According to DFT-LDA, MoNbTi2Si8 (C222) (remark: doubtful: it includes the strain energy of another functional's geometry) has an excess enthalpy over a mechanical mixture of F222 TiMoSi4 and F222 TiNbSi4 of 2.967 meV atom⁻¹.